Computed values

- La(NO₃)(H₂O)₇²⁺ (aq), square antiprismatic, singlet, ligand bound by 1 O; ligand, in any protonation state: nitrate: B3LYP-D4/C-PCM with no outer waters La–O(ligand) distance 2.653 Å, shortest bond distance between lanthanum and an aqua ligand 2.618 Å, maximum La–O(water) bond length 2.639 Å